DFT results

We ran PBE on Ru [Fm-3m, no. 225] (remark: doubtful: it includes the strain energy of another functional's geometry) and found that its energy relative to the hcp structure is 109.3 meV/atom.